PBE run on Ta2VMn in P2/m finished: minimum distance from Mn to its nearest neighbors = 2.615 Å, longest center-to-vertex distance in the Mn coordination polyhedron = 3.181 Å
PBEsol run on W3MnCo4P4 in Pm finished: minimum distance from Mn to its nearest neighbors = 2.338 Å, longest center-to-vertex distance in the Mn coordination polyhedron = 2.534 Å